Calculated properties

NaAg3H4 [Pmmm, no. 47] by r²SCAN (remark: doubtful) → mean distance to the nearest neighbour 2.107 Å, lattice constant c 6.077 Å
Mo3Ti4N7 [C2/m, no. 12], lattice parameters set to Zr3Ti4N7 values by GGA-PBEsol → mean distance to the nearest neighbour 2.121 Å, mean distance from the Mo site to its 6 nearest neighbours 2.229 Å
SbCl3, isolated sheet by GGA-PBEsol → mean distance to the nearest neighbour 2.659 Å, height between the outermost atoms 3.058 Å, lattice constant a 6.765 Å, mean distance from the Sb site to its 6 nearest neighbours 2.659 Å
HfMo3N4 [P-3m1, no. 164], +2.25% shear, axes [1-100] and [0001] by GGA-PBEsol → mean distance to the nearest neighbour 2.159 Å, shortest distance from N to its first shell of neighbours 2.143 Å, longest distance from N to its first shell of neighbours 2.258 Å